Formula & Space group & Method & Electronic DOS in a window of about ±0.2 eV centered on the Fermi energy [states/eV per atom] \\
\hline
Mo$_7$RhNi$_2$ & P3m1 & PBEsol & 1.018 \\